With r2SCAN+rVV10, we obtain for the (01-12) surface of α-tantalum hemicarbide (space group No. 164) a work function of 3.80 eV.
Calculations on NdMn4Al8 (space group No. 139) with r2SCAN, from the Fermi surface yield a mean plasma frequency of 2.50 eV.
Calculations on Ag2HgSnS4 (space group No. 121) with HSE06 yield a calculated band gap of 1.01 eV. In the lab, Ag2HgSnS4 (wurtzite-stannite, Pmn21) shows a band gap of 1.32 eV.
With r2SCAN, we obtain for Fe14CoGe (space group No. 65) (remark: 44% if the elements aren't told apart) a share of the equilibrium shape on its main form of face of 26 %.
With HSE06, we obtain for CaMgTi2O6 (space group No. 146) a calculated band gap of 5.26 eV.
With r2SCAN, we obtain for SrPdCu (space group No. 74) a volume of 19.4 Å³ per atom.
Calculations on the (110) surface of chalcopyrite copper aluminum diselenide with DD-RSH-CAM, as a correction to r2SCAN+rVV10 yield an ionisation energy by DD-RSH-CAM of 6.47 eV and an electron affinity by DD-RSH-CAM of 3.39 eV.
Calculations on Ba3Ga3NbSi2O14 (space group P321) with r2SCAN yield a formation energy of -2.88 eV per atom.
Calculations on the (001) surface of NdCo2Ge2 (space group No. 139) with r2SCAN yield an adsorption energy of H by r2SCAN of -0.28 eV, an adsorption energy of S by r2SCAN of -3.00 eV and an adsorption energy of H less that of S by r2SCAN of 2.72 eV.
With r2SCAN+rVV10, we obtain for Y6UO12 (space group No. 148) a calculated band gap of 2.15 eV.
Calculations on ScTiAs (space group No. 139) (spin-paired calculation) with r2SCAN yield a density of 5.21 g/cm³, a cohesive energy of 4.96 eV/atom and a states at Fermi level of 0.925 per eV per atom.
With r2SCAN, we obtain for CrTi7O8(SO4)8 (space group No. 1) a volume of 13.0 Å³ per atom.
With r2SCAN, we obtain for Y5Co2Te2 (space group No. 63) a formation energy of -0.78 eV per atom.
Calculations on Ba3MgO (space group No. 221) with r2SCAN+rVV10 yield a volume of 34.5 Å³ per atom.
Calculations on a neutral missing nitrogen atom (V(N)) in Ca3GeN3 (space group No. 148) with r2SCAN yield a change of the net moment by a vacancy of 1 μB.
Calculations on Li7VAs4 (space group No. 137) with r2SCAN yield a bulk modulus of 40 GPa.
With DD-r2SCANH with spin-orbit coupling, we obtain for 3R-WS2 (space group R3m) an excess of the least direct gap over the band gap by DD-r2SCANH of 0.58 eV.
With r2SCAN+rVV10, we obtain for Sc3PdAl3Si2 (space group No. 189) a bulk modulus of 117 GPa.
With r2SCAN, we obtain for YTa(PO4)2(SeO4) (space group No. 9) a depth of the self-trapped electron's level of 3.66 eV and an electron self-trapping energy of 1.76 eV.
Calculations on a dilute P solute in zirconium disilicide (ZrSi2) (space group No. 63) with r2SCAN yield a heat of solution of P of -0.13 eV, a heat of solution of P at saturation of 1.02 eV and a change of volume by one atom of P of -1.3 Å³.
Calculations on Al2SeS2 (space group No. 9) with r2SCAN yield a density of 2.85 g/cm³, an energy above competing phases of 10 meV/atom and a cohesive energy of 4.28 eV/atom.
Calculations on Hf4Zr6Ga3Sb3 (space group No. 189) with r2SCAN yield a formation energy of -0.67 eV per atom.
Calculations on trimanganese silicide (Mn3Si) (space group No. 139) with r2SCAN yield an elongation of the equilibrium shape of 1, a flatness of the equilibrium shape of 1.02, a mean surface energy of the equilibrium shape of 1.938 J/m², a formation energy of a 5 nm particle of -0.096 eV per atom and a sphericity of the equilibrium shape of 0.93.
With r2SCAN+rVV10, we obtain for Ca2Bi2O5 (space group P21/m) (remark: no self-trapped carrier was found) a hole self-trapping energy of 0.00 eV.